- breaking of the Si-Ge bond in a cluster model of SiGe, SiH$_{2}$F-GeH$_{3}$, on reaction with OH⁻ in the aqueous phase, 1 M etchant, 3 more waters treated explicitly, associative channel: ωB97M-V/C-PCM//B3LYP-D4 (remark: this method missed its lab check) Gibbs free energy of association of the separated reactants into the reactant complex at 25 °C 44.5 kJ mol⁻¹, G(first intermediate, adduct) − G(separated reactants) at 25 °C -30.2 kJ mol⁻¹, Gibbs free energy of TS2 (Si–Ge bond cleavage) relative to the separated reactants at 25 °C -29.6 kJ mol⁻¹, Gibbs energy of the 2nd intermediate with respect to the infinitely separated reactants at 25 °C (bond ruptured, new group attached to the centre) -42.7 kJ mol⁻¹, free energy of the H-transfer transition state TS3 relative to the isolated reactants at 25 °C -36.8 kJ mol⁻¹, relative free energy of the product complex (PC) at 25 °C, with the sum of the isolated reactants set to zero -106.4 kJ mol⁻¹
- monoclinic HfO2 (P21/c), Au on Hf's site, net spin 1 μB at charge -2 and 0 μB at charge -3: r2SCAN meta-GGA (remark: it has rearranged away from the named sites; the carrier changes its orbital on the way; one vibration describes it poorly; such barriers missed their lab check, and real ones can be far lower) height of the crossing point above the initial-state minimum in the configuration coordinate diagram, electron capture at q = -2 0.03 eV, Marcus barrier for conduction-band electron capture by the -2 charge state 0.00 eV
- one Ga-for-Si substitution 3.2 Å deep in Mo$_{3}$Si(110) with Si termination: rev-vdW-DF2 height of the gallium atom over the uppermost atoms of the pristine surface -3.22 angstrom, deviation of the gallium atom from the regular lattice position 0.01 angstrom, closest gallium–molybdenum contact distance 2.67 angstrom, Ga Bader charge -0.23 e, greatest distance moved by a host atom 0.04 angstrom
- 180° ferroelectric domain wall parallel to (010) in the polar orthorhombic (Pca2_1) phase of ZrO$_{2}$, Pbca-like wall (tetragonal pattern reversed, polar layers in register), -1% biaxial strain across the polar axis: r2SCAN+rVV10 ⟨d(Zr)⟩ in the domain interior 2.151 angstrom, l$_{av}$(Zr), domain wall 2.149 angstrom, Zr mean bond length (moving domain wall, transition state) 2.139 angstrom